ZnAsP (space group I2_12_12_1, #24) | HSE06 | net spin moment: 0.00 μ_B/atom
Na3LaOBr4 (space group P4/nmm, #129), temperature: 300 | Boltzmann equation in r²SCAN | κ_l,avg at T = 300 K (r²SCAN): 1.94 W/m·K | lowest directional κ_L at 300 K (r2SCAN, phonon BTE): 0.72 W/m·K | κ_L anisotropy (max/min) at 300 K from the r²SCAN phonon BTE: 3.56 | average frequency-normalised phonon linewidth at 300 K (Boltzmann transport, r2SCAN): 4.9 % | Wigner coherence term as a fraction of the total lattice thermal conductivity at 300 K (r2SCAN, Boltzmann transport): 9 %
Sb2Si2O7 (space group P-3m1, #164) | r²SCAN+rVV10 | mean atomic volume: 17.3 A^3/atom
Ca2TiGeO6 (space group P2_1/c, #14) | r2SCAN | ion-clamped dielectric constant: 4.82 | lowest optical phonon frequency at Γ: 105 cm-1 | max. Gamma-point phonon frequency (incl. LO/TO splitting): 829 cm-1 | lowest polar phonon frequency: 105 cm-1 | static birefringence Δn(0): 5.29